DFT results

GaNbO4 [Cmmm, No. 65]; HSE06; Debye temperature (elastic): 646.6 K